Calculated properties

According to PET-OMAD-S (machine-learned potential), MoRh6Al (space group P4/mmm) has a lowest optical phonon frequency at Γ (imaginary shown as negative) of 121.2 cm⁻¹.